Simulation summary

At the DFT-r2SCAN level, the (1 0 0) ZrHf2As surface in Cmcm, #63 shows a vacuum work function of 3.4 eV.
At the DFT-PBEsol level, the (1 1 0) AlGaNi surface in F-43m, #216 (no spin) shows a vacuum work function of 4.6 eV.
According to DFT-r2SCAN, the (3 1 0) Ta3Sb surface in Pm-3n, #223 has a vacuum work function of 4.0 eV.
At the DFT-r2SCAN level, the (1 1 0) zinc-blende SnGe surface shows a vacuum work function of 4.6 eV.
According to DFT-r2SCAN, the (110) surface of Sr6NbO8 in Fm-3m has a vacuum work function of 2.3 eV.
According to DFT-r2SCAN, the (0 0 1) Rh2HfGd surface in P4/mmm, #123 has a vacuum work function of 2.3 eV.
At the r2SCAN+rVV10 level, the (0001) Ge2Te3 surface in R-3m, #166 shows a vacuum work function of 5.0 eV.
At the r2SCAN+rVV10 level, the (0001) ditantalum nitride surface in P-31m, #162 shows a vacuum work function of 4.9 eV.
At the DFT-r2SCAN level, the (11-22) Pt5La surface in P6/mmm, #191 shows a vacuum work function of 4.5 eV.
According to DFT-r2SCAN, the (11-20) Sn4Ti5 surface in P6_3/mcm, #193 has a vacuum work function of 4.2 eV.
At the DFT-r2SCAN level, the (1 0 2) Zr2Se surface in Pnma, #62 shows a vacuum work function of 3.4 eV.
At the r2SCAN+rVV10 level, the (010) surface of Cu2GeTe3 in Imm2 shows a vacuum work function of 4.7 eV.